Computed values

Task: estimate the r²SCAN+rVV10 result for polar orthorhombic (Pca21) HfO2 with Ca on 6.25% of the cation sites and W on 6.25% of the cation sites (stress-free, one quasi-random Hf28Ca2W2O64 cell).
Answer: effective coordination number of Ca 6.7, mean bond length of Ca 2.290 Å, effective coordination number of Hf 6.7, mean bond length of Hf 2.128 Å, effective coordination number of W 6.3 and mean bond length of W 1.971 Å

Task: estimate the r²SCAN+rVV10 result for Ca:Hf0.75Zr0.25O2 in the antipolar Pbca phase, 6.25 cation% Ca, with compensating V_O on 3.12% of O sites (cell and ions relaxed to zero stress, single Hf23Zr7Ca2O62 SQS cell).
Answer: effective coordination number of Ca 5.8, mean bond length of Ca 2.309 Å, effective coordination number of Hf 6.6, mean bond length of Hf 2.124 Å, effective coordination number of Zr 6.6 and mean bond length of Zr 2.150 Å